Calculated properties

- W4S5Se3 in P1, neutral W vacancy (site 1 of 4), 24-atom cell, from the pure elements: SevenNet-0+D3(BJ) (machine-learned potential) formation energy 3.61 eV
- A15 Mo3Os, neutral Os-on-Mo antisite defect (Os_Mo), 32-atom cell, Mo-rich growth conditions: PBEsol formation energy 0.34 eV
- GeSiN2O in Cm, neutral Si vacancy, 30-atom cell, from the pure elements: PBE formation energy 12.22 eV
- fcc palladium, neutral Pd interstitial (Pd_i), 27-atom cell, chemical potentials of the pure elements: GFN1-xTB (tight binding) formation energy 3.54 eV
- SiGe3N4O2 in P1, no. 1, neutral Ge-site vacancy (V_Ge) (site 1 of 3), 30-atom cell, chemical potentials of the pure elements: PBE (remark: doubtful: it includes the strain energy of another functional's geometry) formation energy 9.83 eV
- TiTaNbC3 in Cm, neutral Nb vacancy, under +0.75% of biaxial strain in the (10-10) plane, 24-atom cell, from the pure elements: MACE-MPA-0 (machine-learned potential) formation energy 5.38 eV
- Ge3Si in R-3m, no. 166, neutral Ge-on-Si antisite defect (Ge_Si), +1% biaxial strain in the (0001) plane (cubic {111}), 32-atom supercell, Ge-rich conditions: PET-OMat-S (machine-learned potential) formation energy 0.00 eV
- Pb2SSe in R-3m, no. 166, neutral Se-site vacancy (V_Se), 28-atom cell, chemical potentials of the pure elements: optB86b-vdW (remark: doubtful: it includes the strain energy of another functional's geometry) formation energy 2.19 eV